Computed values

r²SCAN+rVV10 predicts that TiCr2K2Se6 (C2/m) has a spontaneous magnetization of 0.26 T.
r²SCAN predicts that Pt13Co3 (Amm2) has a spontaneous magnetization of 0.57 T and a Fermi-level spin polarization of -35 %.
r²SCAN predicts that IrRhFeMg (F-43m) has a spontaneous magnetization of 0.89 T and a Fermi-level spin polarization of 31 %.
r²SCAN+rVV10 gives V2PaNa3Te6 (C2/m) a spontaneous magnetization of 0.21 T.
r²SCAN+U gives CuMn2P2O8 (P-1) a spontaneous magnetization of 0.68 T.
r²SCAN predicts that Ti4FeCo (P4/mmm) has a spontaneous magnetization of 0.15 T and a Fermi-level spin polarization of -3 %.
r²SCAN gives La4Ag3 (I4/mmm) a spontaneous magnetization of 0.12 T and a Fermi-level spin polarization of 6 %.
r²SCAN+rVV10 predicts that AmLiCs2I6 (Fm-3m) has a spontaneous magnetization of 0.16 T.
r²SCAN gives Zr9YO20 (P1) a spontaneous magnetization of 0.034 T.
r²SCAN gives NaLiRhCl6 (P-31c) a spontaneous magnetization of 0.058 T and a Fermi-level spin polarization of -100 %.
r²SCAN predicts that Ca5Ba (Cm) has a spontaneous magnetization of 0.003 T.
r²SCAN gives GaFe14Si (P4/mmm) a spontaneous magnetization of 2.25 T and a Fermi-level spin polarization of -37 %.
r²SCAN gives Y2FeCoSi2 (P-4m2) a spontaneous magnetization of 0.034 T and a Fermi-level spin polarization of -23 %.
r²SCAN gives SnPtNi (P21/m) a spontaneous magnetization of 0.013 T and a Fermi-level spin polarization of -7 %.
r²SCAN predicts that RuMnSi2 (P4/mmm) has a spontaneous magnetization of 0.14 T and a Fermi-level spin polarization of -54 %.
r²SCAN+U predicts that CrP4O11 (P-1) has a spontaneous magnetization of 0.22 T.